formula	space group	system	method	remark	result
polar Pca2₁ ZrO2 containing Pb on 3.12% of cation sites together with compensating O-site vacancies on 1.56% of O sites	-	cell relaxed to zero stress, single Zr31PbO63 SQS, all units switched together via the tetragonal structure	LDA	the same calculation in r2SCAN+rVV10 missed its lab check; real films switch at far lower fields	E_c (intrinsic, max. path slope, forward) 9.1 MV/cm; intrinsic coercive field from the maximum slope of the switching path, backward 5.8 MV/cm
gaseous CF3OCF=CF2	-	name: perfluoro(methyl vinyl ether)	binary-encounter-Bethe (BEB) theory on Hartree-Fock orbitals with an ωB97M-V threshold	not checked against measurements	Maxwell-averaged electron ionisation rate coefficient ⟨σv⟩ at T_e = 2 eV 6.6e-17 m³/s; Maxwell-averaged electron ionisation rate coefficient ⟨σv⟩ at T_e = 3 eV 5.9e-16 m³/s; Maxwell-averaged electron ionisation rate coefficient ⟨σv⟩ at T_e = 5 eV 5e-15 m³/s; Maxwell-averaged electron ionisation rate coefficient ⟨σv⟩ at T_e = 10 eV 3.8e-14 m³/s
wurtzite AlN with silicon substituted on 6.25% of cation sites and a compensating cation-vacancy concentration of 2.08% of cation sites	-	(0001) growth plane, -2% biaxial strain, disorder represented by a single quasi-random Al44Si3N48 supercell	r2SCAN	not checked against measurements	a-axis lattice parameter 3.036 Å; unit-cell parameter c 5.024 Å
Si(110) with all other surface sites terminated by H	-	reaction SiH2CH3* + H* → SiH2* + CH4(g) (elimination from an adsorbed fragment; the group's CH3 leaves with the other site's H) at two bonded surface atoms (Si-SiH2CH3 and Si-H), 1.25 nm² supercell	rev-vdW-DF2//r2SCAN+rVV10	not checked against measurements; the path's product lies well above the lowest	backward activation energy from the adsorbed product complex 0.76 eV
ordered Ge0.25Si0.75	#115	erbium atom occupying a silicon lattice site, ordered alloy, Wyckoff position 2g with 2 Si and 2 Ge neighbors at an average distance of 2.38 Å	HSE06	a charge may not be stable; this method missed its lab check on levels	zero-phonon line for electron capture in charge state 0 0.66 eV
transition state of the gas-phase ligand exchange WH2Cp2 + AlH3 → WH3Cp + AlH2Cp	-	triplet PES, step 1/2	ωB97X-D3(BJ)	-	abs(ν_imag) 115 1/cm; internuclear distance R(W–Al) of the additional bond between the two reactant fragments 2.65 Å; MBO of the extra W–Al bond between the two reactants 0.51; internuclear distance R(H–Al) of the additional bond between the two reactant fragments 1.80 Å; MBO of the extra H–Al bond between the two reactants 0.38; Hirshfeld charge of the first reactant fragment 0.10 e
amorphous Si3N4 slab terminated by NH2 (4.3 nm⁻²) and NH (4.3 nm⁻²)	-	surface N atom (bonded to H, N and Si; donating an H bond to N; 1.6 Å below the adsorbate-free surface's top heavy atom) beside reacted F2 (split into 2 × F (on Si)), 0.86 nm⁻² coverage	PBEsol ΔSCF on r2SCAN+rVV10 geometries	its lab check passed, but had no case like this; one small patch, and a learned potential made the glass; the surface is metastable, as it has a lower form; other products may be lower	N 1s BE (vs. E_vac of the adsorbate-free surface, one-point calibration to experiment) 402.35 eV; nitrogen 1s core-electron binding energy shift (ΔCEBE) from the same level in the substrate 1.19 eV
La5RuPb3	#193	r²SCAN geometry	PBEsol + Boltzmann transport with a constant mean free path	not checked against measurements	three-axis-averaged transverse orbital Δρ/ρ(0) at Bℓ = 100 T nm (ℓ the mean free path) 4.4 %; three-axis-averaged transverse orbital Δρ/ρ(0) at Bℓ = 1000 T nm (ℓ the mean free path) 110 %; three-axis-averaged longitudinal orbital magnetoresistance at Bλ = 100 T·nm 2.3 %; three-axis-averaged longitudinal orbital magnetoresistance at Bλ = 1000 T·nm 34 %
H-free amorphous silicon oxycarbide with 9 at.% C (Si42C10O64 model)	-	reaction Si-C + HF → Si-F + H-C of one molecule with one Si-C bond, at one 1.98 Å bond picked for a low product, with the attacked Si bonded to 3 O and 1 C, and the leaving C to 4 Si at angles of 108°, 108° and 120° to the bond	PBE0-D3(BJ) on r2SCAN+rVV10 geometries	the glass is a bond-switching model	calculated gamma-point energy gap of the simulation cell before exposure to the molecule 6.71 eV; calculated supercell band gap at Γ with the unreacted molecule nearby 6.81 eV; calculated Γ-point band gap of the cell at the transition state 6.55 eV; calculated zone-center band gap of the reacted supercell 6.94 eV
gaseous Ti(MeCp)I3⁺	-	doublet, rearranged, cation of: triiodo(methylcyclopentadienyl)titanium	ωB97X-D3(BJ)	-	Ti Hirshfeld charge 0.26 e; minimum Hirshfeld charge on a single I atom 0.04 e; highest Hirshfeld charge on any I atom 0.16 e; net Hirshfeld spin population at the Ti site -0.01; minimum Hirshfeld spin population on any I atom 0.01; most positive spin population of an individual iodine atom from Hirshfeld analysis 0.49
wurtzite AlN	-	germanium atom occupying a nitrogen lattice site, charge 0, spin 1/2, about C1 symmetry, nucleus: Ge with 4 Al at 2.24 to 2.28 Å, part of the defect and with the most spin	HSE06	the isotropic part lacks core polarization	⁷³Ge A-tensor principal component with the smallest absolute value 45.7 MHz; ⁷³Ge hyperfine principal value A_2 (ordered by magnitude) 46.3 MHz; germanium-73 hyperfine interaction along the principal axis of strongest coupling -49.8 MHz
surface reaction CH2C(ads) → CH2(ads) + C(ads) on the Si/Ti-terminated (131) face of C54-TiSi2 (lattice parameters a < b < c)	-	-	RPBE//rev-vdW-DF2	not checked against measurements; the surface itself rearranges	surface reaction energy ΔE, each adsorbate in its own cell 0.62 eV
Mo	#229	Br_i diffusion, at 1 bar Br2, assuming a dilute solution and no compound formation	r2SCAN + harmonic transition-state theory	not checked against measurements; the small cell strains the interstitial, raising its energy; the small cell strains the saddle, raising its energy; rough, as the barrier is comparable to kT	base-10 logarithm of the permeability in atoms per meter per second at 100 °C -100.7; base-10 logarithm of the permeability in atoms per meter per second at 400 °C -48.3; base-10 logarithm of the permeability in atoms per meter per second at 800 °C -24.0
gas-phase reaction Hf(NMe2)4 + H2O → Hf(NMe2)3(OH) + HNMe2	-	-	r2SCAN-D4//PBE0-D3(BJ)	not checked against measurements	reaction enthalpy at 298 K -61.9 kJ/mol
clean Ru(0001) surface	-	reaction Ru(tmm)(CO)3 → Ru(tmm)(CO)2* + CO* (Ru(tmm)(CO)3 = tricarbonyl(trimethylenemethane)ruthenium) at a full inhibitor layer of hexanethiol (bound by HexSH → C6H13S* + ½ H2; 5.7 per nm²), less one molecule per cell,, 1.57 nm² supercell	rev-vdW-DF2//r2SCAN+rVV10	not checked against measurements; the inhibitors move aside, over an unknown barrier	final-state energy with products adsorbed, relative to reactants at infinite separation -0.71 eV
BaSn	Cmcm	r2SCAN structure, axes c < a < b	PBEsol + Boltzmann transport with a constant relaxation time	the same calculation in r2SCAN missed its lab check on Hall coefficients for a constant mean free path; the mean Hall coefficient's sign depends on the scattering that is assumed; so anisotropic that a polycrystal's value can lie far from the mean	ordinary Hall coefficient for B ∥ a and ω_cτ ≪ 1 at 295 K (R_H < 0 for electrons) 2.22 ×10⁻¹⁰ m³/C; ordinary low-field Hall coefficient R_H for B ∥ b at 295 K (negative for electrons) 26.3 ×10⁻¹⁰ m³/C; low-field ordinary Hall coefficient R_H at 295 K for B ∥ c -12.3 ×10⁻¹⁰ m³/C; 295 K ordinary Hall coeff. (low field, avg. over directions, − for electrons, + for holes) 5.42 ×10⁻¹⁰ m³/C
wurtzite GaN	-	lithium atom occupying a gallium lattice site, net magnetization 3 μB (q = +1), 2 μB (q = 0)	HISS	the same atoms are lower as another defect; the spin is unsure; this method missed its lab check	(1+/0) charge transition level above the VBM 0.41 eV; (1+/0) charge transition level below the CBM 3.64 eV
cleavage of the Si-N bond in Si(OH)3-NH2 (a Si3N4 model cluster) by aqueous F⁻	-	4 added explicit waters, c(etchant) = 1 mol/L, along the associative path	DLPNO-CCSD(T)/CBS//B3LYP-D4 plus ωB97M-V/SMD solvation	this method missed its lab check	Gibbs free energy of the reactant complex relative to the separated reactants at 25 °C 13.5 kJ/mol; ΔG of TS1 for Si-F bond formation at 25 °C with respect to the separate reactants 44.0 kJ/mol; Gibbs free energy of the first intermediate (adduct) relative to the separated reactants at 25 °C 24.7 kJ/mol; G_rel of the 2nd TS (H transfer, 25 °C, reference: reactants at infinite separation) 42.6 kJ/mol; Gibbs free energy of the second intermediate (adduct) relative to the separated reactants at 25 °C 19.1 kJ/mol; Gibbs free energy of TS3 (H transfer) relative to the separated reactants at 25 °C 21.1 kJ/mol
polar orthorhombic (Pca21) Hf0.5Zr0.5O2 with Sc on 6.25% of the cation sites, compensating vacancies on 1.56% of the O sites and uncompensated vacancies on 3.12% of the O sites	-	stress-free, one quasi-random Hf15Zr15Sc2O61 cell, single domain, axis 1 the long one and 3 along the polarization as counted from fluorite	LDA	not checked against measurements	piezoelectric tensor component e33 -1.81 C m⁻²; piezoelectric tensor component e31 -0.96 C m⁻²; piezoelectric tensor component e32 -1.40 C m⁻²; piezoelectric tensor component e15 -0.12 C m⁻²; piezoelectric tensor component e24 0.70 C m⁻²
adsorbed H atom adjacent to vanadium substituting for W in an isolated 2H-WSe2 monolayer	-	-	HSE06	the same atoms are lower as another defect; such sites, shapes and spins missed their lab check	total spin moment, charge state 0 0.0 Bohr magnetons; V–H bond length to the nearest neighbor (q = 0) 1.72 Å; Q_B(V) at q = 0 1.26 e; H–V bond length to the nearest neighbor (q = 0) 1.72 Å; Q_B(H) at q = 0 -0.07 e; total spin moment, charge state -1 1 Bohr magnetons
bare monoclinic HfO2(001)	-	ordered monolayer of the carboxylic acid C13H26O2 (R-COOH → RCOO* + H*, R = dodecyl, H* on a surface anion), 2.53 molecules per nm², 2 per cell	rev-vdW-DF2	this kind of calculation missed its lab check; such tilts were far too large; includes a rearrangement of the surface	mean polar angle of the tail axes w.r.t. the surface normal 62 deg
Co(0001) bearing 1.2 terrace Br per nm²	-	etch step *CoBr + *Br → CoBr2(g) (the Co is an adatom, and takes Br from the terrace), 0.84 nm² surface cell	r2SCAN+rVV10	not checked against measurements; the open-shell product is less sure	reaction energy to the separated products 3.49 eV; energy change on desorption of the gaseous product 3.47 eV
α-Al2O3	R-3c	Au on Al's site, charge -2, Au relaxed off the site, no free-carrier scattering, 1e20 defects/cm³, 300 K, relaxation-time approximation	HSE06 (partly with r2SCAN force constants) + T-matrix and Boltzmann transport	the same calculation in r2SCAN missed its lab check on dopants that give free carriers; the defect's scattering is probably a little low	ν at 50% cumulative κ_L 5.3 THz; phonon MFP Λ at κ_cum/κ_L = 50% 30 nm
the reaction AlH(Cp)* → Al(Cp)* + H* on Al-terminated Al3Ti(110)	-	-	harmonic transition-state theory on RPBE//rev-vdW-DF2	-	log10 of the rate constant of the forward reaction in s⁻¹ at 200 °C 10.6; log10 of the rate constant of the forward reaction in s⁻¹ at 300 °C 11.1; log10 of the rate constant of the forward reaction in s⁻¹ at 400 °C 11.5; log10(k_rev/s⁻¹) at 300 °C, per site at unit coverages 10.6
Cu(111) with adsorbed cyclo-CH2CH2CH2CH2CH2CH2CHCH	-	-	r2SCAN+rVV10//rev-vdW-DF2	the same calculation in rev-vdW-DF2 missed its lab check	adsorption energy E_ads (negative = bound) -1.09 eV; energy of formation from CH4(g) and H2(g) 6.64 eV
CoSi2	#225	vacancy-mediated migration of silver, on the Co sublattice, in a pair with one Co vacancy	optB86b-vdW on r2SCAN geometries	not checked against measurements	E_b(solute–vacancy), with E_b > 0 for attraction 0.03 eV
gaseous SnMe2	-	name: dimethyltin	ωB97M-V//ωB97X-D3(BJ)	-	E(cation, optimized) − E(cation, neutral geometry) -0.35 eV; E(anion, optimized) − E(anion, neutral geometry) -0.06 eV
Ge substituting for one Al atom at a depth of 2.1 Å in Al/Co-terminated CoAl(110)	-	-	r2SCAN+rVV10 on rescaled rev-vdW-DF2 geometries	the same calculation in rev-vdW-DF2 missed its lab check on pure metals; the slab may have a lower magnetic state	substitution energy of Ge for Al relative to bulk Ge and bulk Al 0.66 eV; segregation energy relative to the equivalent site 4.1 Å below the surface (negative if this site is favored) -0.27 eV
amorphous In-Ga-Zn-O (In:Ga:Zn = 3:1:1)	-	O atom (bonded to 4 In at 2.14 to 2.20 Å), quenched structure 1, no defects	LAK on r2SCAN geometries	such values missed their lab check; a learned potential made the glass	electric quadrupole coupling constant C_Q of the O-17 nucleus -2.38 MHz
an isolated pair of neutral Mn and Ag atoms	-	lowest electronic state found, relative to the separate atoms	scalar-relativistic r2SCAN	not checked against measurements	E_int at R = 2 Å 0.209 eV; E_int at R = 2.2 Å -0.923 eV; E_int at R = 2.4 Å -1.311 eV
defect-free O site near the all-amorphous interface of HfO2 on In2O3	-	2.0 Å into the amorphous HfO2 from interface 1, total charge +1, reaction: O-H → H on another O, sought towards the channel's middle	r2SCAN + harmonic transition-state theory	one path at one site in one model; only H's modes are counted; no tunnelling; not checked against measurements	forward H/D kinetic isotope effect at 125 °C 3.6; forward H/D kinetic isotope effect at 400 °C 2.3; hydrogen-to-deuterium isotope effect on the backward reaction rate at 125 °C 3.3; hydrogen-to-deuterium isotope effect on the backward reaction rate at 400 °C 2.3
amorphous In2O3	-	In atom (bonded to 5 O at 2.10 to 2.18 Å), defect-free, quenched sample 3	LAK on r2SCAN geometries	such values missed their lab check, which had only other elements; a learned potential made the glass	¹¹⁵In quadrupole coupling C_Q (eQV_zz/h) -126 MHz